Simulation summary

We ran rev-vdW-DF2 on the band of the Si-H stretch of SiH2 bonded to two Si (the higher in wavenumber of 2 such; one mode per cell) at the reacting site before the step H* + H* → H2(g) (with one atom from each of two neighbouring top atoms that aren't dimerised (SiH-H and GeH-H); each site atom also has an outer H) on Si(001)-2x1 with a chemisorbed H layer (cell covering 2.4 square nanometres) and found that its ω$_{harm}$ is 2127 cm⁻¹.

We ran DFT-PBEsol on the band of the O-H stretch of OH bonded to two Al (the higher in wavenumber of 2 such; 7 modes per cell) on hydroxylated alpha-Al$_2$O$_3$ (0001) carrying 15.3 × 10¹⁴ bridging OH/cm² (cell covering 1.4 square nanometres) (remark: such values missed their lab check in r2SCAN+rVV10) and found that its intensity-weighted average harmonic wavenumber is 3758 cm⁻¹.

We ran DFT-r2SCAN on interstitial C in beta-Si3N4 (P63/m) (charge +2, Cs symmetry, local vibrational mode: the 2nd highest of 2, in a phonon gap) (remark: its lab check passed, but had no case like this; the structure may be metastable in r2SCAN; may lie within the host's longitudinal optical band) and found that its harmonic vibrational wavenumber is 761 cm⁻¹ and its harmonic vibrational wavenumber after ¹²C → ¹³C isotopic substitution of the defect's C is 758 cm⁻¹.

When the band of the bend of OH bonded to Si (mixed with the motion of the slab's own bonds; Si-O stretch of OH bonded to Si; the higher in wavenumber of 2 such; 5 modes per cell) at the reacting site before the step O-H* + MoOCl4 → O-MoOCl3* + HCl on hydroxylated α-cristobalite SiO$_2$(101) (single silanols, 4.9 OH/nm²) (cell covering 1.6 square nanometres) is calculated with DFT-PBEsol (remark: such values missed their lab check in r2SCAN+rVV10), the intensity-weighted average harmonic wavenumber is 977 cm⁻¹.